Simulation summary

Ni2WO5 (Cc) by r²SCAN+U => cell volume per atom 10.8 Å3/atom
BaSiBi2 (P-1) by r2SCAN => enthalpy of formation -0.52 eV/atom
BiSc3Te6 (Cm) by r²SCAN+rVV10 => theoretical density 5.79 g/cm³, decomposition energy ΔEd (compound minus competing phases) 20 meV per atom, cohesive energy 4.15 eV/atom
tristrontium aluminate (I4/mmm) by r2SCAN => net magnetic moment μ 0.00 Bohr magnetons per atom
BaIr2 (P6/mmm) by the learned potential PET-MAD, at its own relaxed structure and not DFT's => MLIP-relaxed volume 25.65 Å3/atom, E_f (MLIP energies, MLIP-relaxed geometries) -0.271 eV/atom, formation energy with respect to competing phases, with relaxations and energies from the same ML interatomic potential 93 meV per atom
Fe7Ge (I4/mmm), (114) surface by r2SCAN => WF 4.74 eV
MgAuScSiS4 (P-1) by r²SCAN+rVV10 => net magnetic moment μ 0.00 Bohr magnetons per atom
In2GePo (I-42d) by r²SCAN+rVV10 => net magnetic moment μ 0.00 Bohr magnetons per atom